Crystal	Space group	System	Theory	Remark	Result
non-crystalline In-Ga oxide of metal composition In:Ga = 2:1	-	In atom (neighbours O at 2.02, 2.08, 2.09, 2.11 and 2.20 Å; nearest metal In at 3.08 Å; 5.28 Å from the defect) at an O vacancy (charge +1; the missing O was bonded to 2 In and 2 Ga; nearest metals Ga at 1.8 Å, In at 2.5 Å, Ga at 2.6 Å, In at 2.8 Å and Ga at 3.4 Å)	LAK on r2SCAN geometries	a learned potential made the glass; it may ionize in a larger cell; this form is never the stable one in HSE06	s-like net spin within the atom's PAW radius 0.004 electrons; p spin population ρp inside the atom's PAW sphere 0.004 electrons; d component of the site-projected spin magnetisation (PAW sphere) 0.001 electrons
Cu (111), bare	-	full inhibitor layer of trichloro(propyl)silane (bound by Si(nPr)Cl3 → SiC3H7Cl2* + Cl*), grafting density 2.0 molecules/nm², 1.48 nm² simulation cell	r2SCAN+rVV10	-	diameter of the largest gap after removing the most weakly bound molecule 4.2 Å; vdW surface coverage fraction 0.93; largest pinhole diameter 1.0 Å; mean height of the topmost atoms of the molecules above the surface 5.7 Å
gas-phase dissociation Zr(NMe2)2(OH)2 → Zr(NMe2)2(OH) + OH	-	-	B2GP-PLYP-D3(BJ)//ωB97X-D3(BJ)	not checked against measurements	BDE(0 K) 5.45 eV
gaseous Al(iPr)2⁻	-	singlet, anion of: diisopropylaluminium	ωB97X-D3(BJ)	-	Al–C distance (center to ligand) 2.076 Å; ∠C–Al–C 97 degrees
a-SiN:H with 20 at.% H (Si44N62H26 model)	-	reaction Si-H + CH3OH → Si-OCH3 + H2 of one molecule with one Si-H bond, for one typical Si–H bond of length 1.48 Å, with Si bound to 1 H and 3 N and the departing H bound to 1 Si	r2SCAN on r2SCAN+rVV10 geometries	not checked against measurements; the glass is a bond-switching model	energy of the unreacted molecule adjacent to the bond vs. the isolated molecule and guest-free glass 0.45 eV
substitutional N on the O site in amorphous In-Zn-O (In:Zn = 2:1)	-	O site, d(O–In) = 2.10, 2.18, 2.26, 2.26 Å in the pristine structure	HSE06 (relaxed in HSE06)	a learned potential made the glass; not checked against measurements, and a related check on crystals missed; one site in one model	energy change on filling the oxygen vacancy from ½N2 (charge 0 before and -1 after, Fermi level at the conduction band edge, negative if favourable) 1.21 eV; energy change on filling the oxygen vacancy from ½N2 (charge +2 before and -1 after, Fermi level at the conduction band edge, negative if favourable) 1.91 eV
non-crystalline Ga-Zn oxide of metal composition Ga:Zn = 1:5	-	Zn atom (bonded to 4 O; 3.91 Å from the defect) at interstitial H (charge -1; as H on metal; nearest metals Ga at 1.6 Å, Zn at 2.0 Å, Zn at 2.8 Å, Zn at 2.9 Å and Zn at 3.1 Å)	r2SCAN meta-GGA	such values missed their lab check; a learned potential made the glass; usually not the lowest form at this charge; includes a lasting rearrangement of the glass	⁶⁷Zn C_Q 24.1 MHz; asymmetry parameter η of the electric field gradient tensor 0.19
Ag	Fm-3m	pure shear stress on the (111) plane in the [11-2] direction	r2SCAN meta-GGA	-	separation of the neighboring silver atoms pulled apart most when sheared to 14% strain 3.086 Å; separation of the neighboring silver atoms pulled apart most when sheared to 17.5% strain 3.136 Å; separation of the neighboring silver atoms pulled apart most when sheared to 21% strain 3.187 Å
interstitial Al atom in porous organosilicate glass (SiCOH) with two methyls per three Si atoms	-	cell average, taking the minimum-energy configuration from each cell	r2SCAN+rVV10 on r2SCAN geometries	not checked against measurements; the glass is a bond-switching model	E(2+/1+) - E_VBM 0.33 eV; E(1+/0) - E_VBM 4.49 eV
MoHF5* → MoF5* + H* on Mo(110)	-	-	harmonic transition-state theory on optB88-vdW//rev-vdW-DF2	the same calculation in rev-vdW-DF2 missed its lab check on barriers; the barrier may be too low, as DFT didn't follow the whole path	200 °C forward rate constant, log10(k/s⁻¹) 8.1; 300 °C forward rate constant, log10(k/s⁻¹) 9.1; 400 °C forward rate constant, log10(k/s⁻¹) 9.7; lg(k_rev/s⁻¹) at 300 °C, site-normalised, unit coverages 1.0
alpha-quartz SiO2	-	Os replacing Si (OsSi), total spin moment of 1 μB in the +1 charge state and 0 μB in the 0 charge state	HISS	the spin is unsure; such values missed their lab check	Franck–Condon relaxation energy in charge state +1 after a vertical transition from charge state 0 1.18 eV; Huang–Rhys factor in charge state +1, starting from the geometry of charge state 0 41; effective mode energy in charge state +1, one-dimensional +1/0 configuration coordinate 22 meV; Franck–Condon relaxation energy in charge state 0 after a vertical transition from charge state +1 1.22 eV; Huang–Rhys factor in charge state 0, starting from the geometry of charge state +1 34; effective mode energy in charge state 0, one-dimensional +1/0 configuration coordinate 28 meV
free-standing slab model of the anatase (I41/amd) TiO2 (001) surface containing 5 cation layers	-	before adsorption	one-shot HSE06 on r2SCAN+rVV10 orbitals and geometries	not checked against measurements; the k-mesh can miss a band edge	ionisation energy (mean of both faces) 7.47 eV
clean Si(100)-p(2×2) surface with asymmetric dimers	-	surface Si atom (bonded to 3 Si, and to Cl of the adsorbate; 0.3 Å below the adsorbate-free surface's top heavy atom) beside reacted ClF3 (split into Cl (on Si) and 3 × F (on Si)), coverage 0.85 × 10¹⁴ cm⁻²	r2SCAN on r2SCAN+rVV10 geometries	other products may be lower	Bader charge on Si in the ground state 0.64 e; q_Bader(Si) with the core hole (hole charge included) -0.51 e
the aqueous cleavage of the Si-C bond of Si(OH)3-CH3 (a cluster model of a low-k organosilicate) by NH2O⁻	-	3 further explicit waters, etchant at 1 mol/L, associative path	DLPNO-CCSD(T)/CBS//B3LYP-D4 plus ωB97M-V/SMD solvation	this method missed its lab check	Gibbs energy change ΔG for forming the prereaction complex from the separated reactants at 25 °C -11.9 kJ mol⁻¹; G(TS1) − G(separated reactants) for Si–O formation at 25 °C 27.6 kJ mol⁻¹; Gibbs free energy of the intermediate (adduct) relative to the separated reactants at 25 °C 16.7 kJ mol⁻¹; Gibbs energy at 25 °C of the second transition state, where the Si–C bond is cleaved and hydrogen is transferred, referenced to infinitely separated reactants 127.0 kJ mol⁻¹; ΔGPC relative to isolated reactants (T = 25 °C) -96.5 kJ mol⁻¹
gas-phase reaction e + IrO(OH)2 → OH⁺ + IrO(OH) + 2e	-	-	CCSD(T)//ωB97X-D3(BJ)	not checked against measurements	0 K thermochemical threshold energy 15.68 eV
Si(100) (bare, buckled dimers, p(2×2)) vs. Al2O3 (amorphous, 7.2 OH nm⁻²)	-	initial uptake of SiCl4 with no inhibitor, precursor pressure of 10 Pa	transition-state theory on optB88-vdW//r2SCAN+rVV10 (no better than guessing on published processes)	r2SCAN+rVV10 missed its lab check on sticking probabilities; first steps on ideal surfaces, not a film's selectivity; one patch of a glass that a learned potential made; the slab has a lower form; this approach missed its lab check on selectivity; uptake on Al2O3 may be too high; uptake on bare Si may be too low	common logarithm of the uptake rate on bare Si normalized to that on Al2O3 at 400 °C -2.0; common logarithm of the uptake rate on bare Si normalized to that on Al2O3 at 500 °C -1.8; common logarithm of the uptake rate on bare Si normalized to that on Al2O3 at 600 °C -2.3